DFT results

tetragonal Co₂Ni₃Si₁₀ (I4/mmm) was studied in MACE-MPA-0 (machine-learned potential), where its wavenumber of the lowest-lying optical phonon at the Brillouin zone centre (negative if imaginary) equals 88.02 cm-1.

orthorhombic ordered Sc₀.₇₅In₀.₂₅N (Cmmm) was studied in r2SCAN+SOC, where its wavenumber of the lowest-lying optical phonon at the Brillouin zone centre (negative if imaginary) equals 139.6 cm-1.

Measurements on unstrained MgO (Fm-3m) find an electronic permittivity of 2.95 (table mostly at 300 K) and a refractive index of 1.736 (visible spectrum). Within PBE, cubic magnesia (Fm3̄m) (biaxially strained by +4.5% in the (111) plane) is found to have a wavenumber of the lowest-lying optical phonon at the Brillouin zone centre (negative if imaginary) of 295.4 cm-1, an average ε_∞ of 3.360, an isotropically averaged refractive index n(λ → ∞) of 1.833 and a refractive index difference n_e − n_o of -0.024.

B20 iron monosilicide (biaxially strained by -1% in the (111) plane) was studied in PET-MAD-S 1.6 (machine-learned potential), where its wavenumber of the lowest-lying optical phonon at the Brillouin zone centre (negative if imaginary) equals 208.1 cm-1.